Within rev-vdW-DF2, the band of the N-H stretch of NH bonded to C and Hf (one mode per cell) at the reacting site after the step OH* + aniline → NHPh* + H2O on hydroxylated m-HfO2(-111) surface (OH coverage: 2.3 nm⁻² terminal, 2.3 nm⁻² bridging) (1.3 nm² surface cell) (remark: the product may have lower forms) is found to have an average length of the bonds undergoing the stretching vibration of 1.024 Å.

The band of the C-C stretch of CH3 bonded to C (mixed with the rock of CH3 bonded to C; skeletal bend at S bonded to C and three Co; one mode per cell) at the reacting site after the step EtSH → SEt* + H* (EtSH dissociates at a bond to H) on bare (0001)-oriented Co (0.8 nm² surface cell) was studied in r2SCAN+rVV10 (remark: not checked against measurements; the product may have lower forms), where its absolute IR intensity A per cell (E-field perpendicular to the surface) equals 0.7 km/mol.

Within GGA-PBEsol, a single Rh adatom on Rh(110) (remark: functionals disagree on its spin) is found to have a nearest-neighbor Rh distance at the lowest-energy site of 2.51 Å, an adatom height at the lowest-energy site, relative to the outermost atom of the clean surface of 1.24 Å, a q_Bader at the most stable adsorption site of -0.07 e and an adatom local spin magnetic moment, magnitude, by Hirshfeld analysis at the energetically most favourable site of 0.00 μ_B.

Within rev-vdW-DF2, SiH2Cl2* → SiHCl2* + H* on the Si-terminated C54-TiSi2(111) surface (remark: not checked against measurements) is found to have a reaction energy for separately adsorbed reactants and products of -0.51 eV.

A Zn atom (bonded to 4 O and 1 H; to 5 O without the defect; 2.20 Å from the defect) at an O vacancy holding one H (charge -1; as H on metal; the missing O was bonded to 2 Ga and 2 Zn; nearest metals Ga at 1.8 Å, Ga at 2.2 Å, Zn at 2.4 Å, Zn at 2.6 Å and Zn at 2.9 Å) in amorphous In-Ga-Zn oxide (In:Ga:Zn = 1:3:6) was studied in r2SCAN meta-GGA (remark: such values missed their lab check; a learned potential made the glass; metals trap two of the electrons, and in HSE06 such forms are almost never as stable as charge +1), where its C_Q(⁶⁷Zn) equals -21.0 MHz and its η (EFG) equals 0.37.

Substitutional K in C in Fd-3m was studied in r2SCAN meta-GGA, where its shortest K–C bond length, q = +1 equals 1.84 Å, its distance of the K atom from the lattice site, charge +1 equals 0.37 Å, its shortest K–C bond length, q = 0 equals 1.77 Å, its distance of the K atom from the lattice site, charge 0 equals 0.54 Å, its shortest K–C bond length, q = -1 equals 1.95 Å and its distance of the K atom from the lattice site, charge -1 equals 0.19 Å.

An O atom (bonded to 1 Si at 1.61 Å and 1 Ta at 2.02 Å with an angle of 132°; 2.1 Å into the amorphous SiO2 from the electrode's outer plane) in a stack of TaN(001)–amorphous SiO2–TaN(001) junction with O added at an areal density of 4.0 nm⁻² was studied in PBEsol ΔSCF on r2SCAN geometries (remark: atoms' shifts narrowly missed their lab check; one small model of the interface; the shift's zero is unsure by a few tenths of an eV), where its core-level shift (CLS) of O 1s from its mean binding energy in amorphous SiO2 between 3 and 5.5 Å from the metal equals -1.49 eV, its O 1s core-level shift in the initial-state approximation with respect to the mean line in the amorphous SiO2 between 3 and 5.5 Å from the metal equals -0.27 eV and its core-hole screening contribution to the O 1s shift with respect to the average line in the amorphous SiO2 between 3 and 5.5 Å from the metal equals -1.22 eV.

gaseous TaO(OH)3⁺ (doublet, cation of: trihydroxooxotantalum) was studied in ωB97X-D3(BJ), where its shortest centre–ligand Ta–O bond distance equals 1.824 Å, its maximum Ta–O distance (central atom to ligand) equals 1.911 Å, its minimum O-Ta-O angle equals 105 ° and its largest O–Ta–O bond angle equals 115 °.

Within ωB97M-V/C-PCM//B3LYP-D4, aqueous Si-N scission with the HF/H3O⁺ pair as the etchant (Si(NH2)3-NHBH2 cluster for SiBN) (associative mechanism, 3 additional explicit waters, preformed etchant complex at 1 mol/L) (remark: this method missed its lab check; the change with temperature is unreliable; probably overstates the barrier, as another protonated group would leave first; ωB97M-V's Si-N barriers are far below those from measured etch rates) is found to have a log₁₀(k_TST/s⁻¹) per bond (80 °C, [preassociated etchant] = 1 M) of -6.5.

Within GGA-PBEsol, Zn-Ge co-doped wurtzite AlN with 8.33% Zn and 8.33% Ge on the cation sites (zero external stress, random alloy modelled by one Al40Zn4Ge4N48 SQS, no domain walls) (remark: the same calculation in r2SCAN+rVV10 missed its lab check) is found to have a 33 component of the piezoelectric strain tensor d of 5.5 pm/V, a 31 component of the piezoelectric strain tensor d of -2.4 pm/V, a 15 component of the piezoelectric strain tensor d of -3.4 pm/V and a clamped-film piezoelectric coefficient d33,f along c of 4.13 pm/V.

Within DLPNO-CCSD(T)/CBS//B3LYP-D4 plus ωB97M-V/SMD solvation, the aqueous reaction CH3C(O)OOH + H15FOSi10 (SMILES O[Si]1(F)[SiH]2[SiH2][SiH]3[SiH2][SiH]([SiH2]2)[SiH2][SiH]1[SiH2]3) → CH3COOH + H15FO2Si10 (SMILES O[Si]1(F)O[SiH]2[SiH2][SiH]3[SiH2][SiH]([SiH2]2)[SiH2][SiH]1[SiH2]3) (undissociated molecules at 1 mol/L in pure water, no explicit solvent) (remark: checked against only a few measurements) is found to have a reaction Gibbs energy ΔrG at 25 °C of -524.7 kJ mol⁻¹.

the gas-phase dissociative ionization e⁻ + SiH2(NMe3) → SiH2⁺ + NMe3 + 2 e⁻ was studied in r2SCAN-D4//ωB97X-D3(BJ) (remark: not checked against measurements), where its minimum energy thermochemically required for the reaction at 0 K equals 10.36 eV.

atomic Si adlayer on Ru(10-15) (supercell area of 1.35 nm²) was studied in r2SCAN+rVV10//rev-vdW-DF2 (remark: at best metastable in rev-vdW-DF2), where its ΔEf per adsorbate at 23.6 nm^-2 vs. SiH4(g) and H2(g), mean equals -0.61 eV.

Within HISS + transition-state theory with r2SCAN prefactors, interstitial H in amorphous InGaZnO4 of low density (5.24 g/cm³) (168-atom sample no. 6) (remark: a learned potential made the glass; the activation energy is too high, to judge by measurements) is found to have a trap-limited defect diffusivity at 100 °C as log10(D in cm²/s), EF at the CBM, trapping in charge state -1 of -21.7, a trap-limited defect diffusivity at 200 °C as log10(D in cm²/s), EF at the CBM, trapping in charge state -1 of -17.5, a trap-limited defect diffusivity at 300 °C as log10(D in cm²/s), EF at the CBM, trapping in charge state -1 of -14.8 and a trap-limited defect diffusivity at 400 °C as log10(D in cm²/s), EF at the CBM, trapping in charge state -1 of -12.9.

the dipolar dissociation (DD) channel e⁻ + SO2(OH) → O⁻ + [SO(OH)]⁺ + e⁻ (gas phase) was studied in ωB97M-V//ωB97X-D3(BJ) (remark: not checked against measurements), where its minimum energy thermochemically required for the reaction at 0 K equals 10.99 eV.

The reaction MoF6 → MoF5* + F* at a full inhibitor layer of acetic acid (bound by AcOH + OH* → C2H3O2* + H2O; 3.4 per nm²) on amorphous SiO2 surface with an OH density of 4.1 nm⁻² (surface cell area 1.45 nm²) was studied in r2SCAN+rVV10 (remark: an unconfirmed saddle; one patch of a glass that a learned potential made; the slab has a lower form), where its length of the reacting Mo–O bond in the transition-state structure equals 1.92 Å, its length of the reacting F–Si bond in the transition-state structure equals 1.66 Å, its length of the reacting Mo–F bond in the transition-state structure equals 2.38 Å and its length of the reacting O–Si bond in the transition-state structure equals 2.44 Å.